- beta-gallium oxide, manganese at the gallium position (MnGa), charge -1, spin 5/2, on the Ga site with 6 O at a mean 2.00 Å, about Cs symmetry, nucleus: Ga with 4 O at 1.84 Å, 3.49 Å from the atom with the most spin, mean of 2 alike: r2SCAN on HSE06 geometries CQ(⁶⁹Ga) -15.2 MHz, site spin magnetisation (Voronoi-cell integration) 0.003 electrons
- wurtzite gallium nitride, cadmium–magnesium complex (CdGa–MgGa), charge -1, spin 1/2, about Cs symmetry, nucleus: Ga with 4 N at 1.91 to 1.95 Å, 1.91 Å from the atom with the most spin, mean of 2 alike: PBEsol on HSE06 geometries CQ(⁶⁹Ga) 8.21 MHz, site spin magnetisation (Voronoi-cell integration) -0.001 electrons